{"formula": "O2V", "sg": "No. 63", "case": "+2.25% biaxial strain in the (001) plane", "xc": "mBEEF", "maximum atom-resolved spin moment [μ_B]": 1.825}
{"formula": "O5SeSn2", "sg": "No. 114", "xc": "GGA-PBEsol", "hole effective mass m_h* harmonically averaged over directions [m_e]": 1.815, "isotropic shear modulus μ (Hill approximation) [GPa]": 11.77, "Young's modulus (Voigt–Reuss–Hill average) [GPa]": 28.34, "elastic stiffness coefficient c11 [GPa]": 20.66, "elastic stiffness coefficient c12 [GPa]": 5.33}
{"formula": "1T-PtS2", "xc": "DD-r2SCANH", "calculated band gap [eV]": 1.2, "experimental value": "band gap = 0.95 eV (layer-type structure)"}
{"formula": "InNNb3", "sg": "No. 63", "xc": "r²SCAN", "formation enthalpy [eV atom⁻¹]": -0.6}
{"formula": "Ag2La5Sn", "sg": "No. 140", "xc": "GGA-PBEsol", "cell volume per atom [Å³ per atom]": 29}
{"formula": "Ca3O14Sc3Sn2Ta", "sg": "No. 150", "case": "at 12 GPa", "xc": "HSE06", "unit-cell parameter a [angstrom]": 8.086, "cell parameter along the c axis [angstrom]": 5.203, "density [g/cm³]": 5.059, "average nearest-neighbor distance [angstrom]": 1.984, "shortest bond length from O to its first coordination sphere [angstrom]": 1.907, "maximum distance from O to its first-shell neighbors [angstrom]": 2.004}
{"formula": "MnAg8Cu2", "sg": "C2/m", "xc": "PET-OMat-S (machine-learned potential)", "cell volume per atom [Å³ per atom]": 16}
{"formula": "Mn3Si2Te6", "sg": "No. 163", "case": "at 1.5 GPa", "xc": "HSE06", "remark": "not the ground state", "net magnetization [μB/atom]": 1.3}
{"formula": "Cs2NiH4", "sg": "I4/mmm", "xc": "GGA-PBEsol", "remark": "doubtful", "hole effective mass m_h* harmonically averaged over directions [m_e]": 7.327}
{"formula": "Tl2Ga2S3Te", "sg": "Pm", "xc": "PET-OMat-S (machine-learned potential)", "remark": "doubtful: it relaxed to a cell whose proportions differ from the given one's by over 8%", "formation enthalpy [eV atom⁻¹]": -0.3}
{"formula": "Cr2Fe", "sg": "No. 63", "xc": "GGA-PBEsol", "formation enthalpy [eV atom⁻¹]": 0.1}
{"formula": "Ag2O6PTa", "sg": "No. 12", "xc": "PET-MAD-S 1.6 (machine-learned potential)", "cell volume per atom [Å³ per atom]": 13}
{"formula": "B4CoFe2Ni", "sg": "No. 38", "case": "+0.5% biaxial strain in the (010) plane", "xc": "GGA-PBEsol", "cell volume per atom [Å³ per atom]": 8}
{"formula": "Sn3Cl4Br2", "sg": "P-3m1", "xc": "r2SCAN+rVV10", "hole effective mass m_h* harmonically averaged over directions [m_e]": 1.694}
{"formula": "ordered GaTa0.25Nb0.75O4", "sg": "No. 5", "case": "-3.6% uniaxial strain along [001]", "xc": "GGA-PBEsol", "cell volume per atom [Å³ per atom]": 10}
{"formula": "Hg2Pb3Se5", "sg": "No. 166", "xc": "r²SCAN", "average DOS within approximately ±0.2 eV of the Fermi level [states/eV per atom]": 0.047}
{"formula": "NbSbVZr", "sg": "No. 139", "xc": "SevenNet-l3i5 (machine-learned potential)", "formation enthalpy [eV atom⁻¹]": 0.0}
{"formula": "FeRh4", "sg": "No. 166", "xc": "PET-OMat-S (machine-learned potential)", "compression modulus [GPa]": 174}
{"formula": "Cd2Hg3S2Te3", "sg": "Imm2", "case": "at 6 GPa", "xc": "PET-OMat-S (machine-learned potential)", "cell volume per atom [Å³ per atom]": 24}
{"formula": "Ag6MnNi5", "sg": "No. 71", "xc": "r²SCAN", "cell volume per atom [Å³ per atom]": 14}
{"formula": "V4CdO10", "sg": "Amm2", "case": "+0.75% uniaxial strain along [001]", "xc": "GGA-PBEsol", "net magnetization [μB/atom]": 0.1}
{"formula": "Ge2Ni2U", "sg": "No. 139", "case": "+1% biaxial strain in the (100) plane", "xc": "SCAN+rVV10", "average DOS within approximately ±0.4 eV of the Fermi level [states/eV per atom]": 1.627, "maximum atom-resolved spin moment [μ_B]": 2.223}
{"formula": "Ga2ScAl3N4P2", "sg": "Cm", "case": "+1% biaxial strain in the (001) plane", "xc": "N12", "strain-induced change in total energy [meV atom⁻¹]": 1.744, "mean in-plane stress σ_∥ (positive = tensile) [GPa]": 2.081}
{"formula": "Cd2Fe3Ga", "sg": "No. 123", "xc": "HSE06", "remark": "doubtful: the cells may differ in a second way, such as a distortion that only some of them made, so their differences needn't come from the stated change", "net magnetization [μB/atom]": 1.4}
{"formula": "Al4Co5", "sg": "I4/mmm", "case": "on the lattice of Fe4Co5", "xc": "HSE06", "average DOS within approximately ±0.2 eV of the Fermi level [states/eV per atom]": 0.155, "maximum atom-resolved spin moment [μ_B]": 1.903}
{"formula": "Co3CuNi3Pt", "sg": "No. 69", "xc": "EAM (force field)", "compression modulus [GPa]": 185}
{"formula": "Sc3Cu2Hg", "sg": "P4/mmm", "xc": "HSE06", "calculated band gap [eV]": 0.0}
{"formula": "CS2", "sg": "No. 64", "case": "at 0.5 GPa", "xc": "DD-r2SCANH", "calculated band gap [eV]": 5.3}
{"formula": "Fe6GaTl", "sg": "P4/mmm", "xc": "PET-OMat-S (machine-learned potential)", "formation enthalpy [eV atom⁻¹]": 0.1}
{"formula": "O6Sn2TaTi", "sg": "No. 225", "xc": "r²SCAN", "cell volume per atom [Å³ per atom]": 13}
{"formula": "GaInNiO6Sc", "sg": "No. 146", "xc": "mBEEF", "average DOS within approximately ±0.2 eV of the Fermi level [states/eV per atom]": 0.442, "spin polarisation of the electronic states near the Fermi level [%]": 100, "maximum atom-resolved spin moment [μ_B]": 0.993}
{"formula": "NiAs-type BaO", "sg": "No. 194", "case": "at 16 GPa", "xc": "GGA-PBEsol", "m_e* [m_e]": 0.43, "experimental value": "BaO (phase not stated) at ambient pressure: electron mass = 0.86 m_e (500 to 700 K, polaron, Hall mobility)"}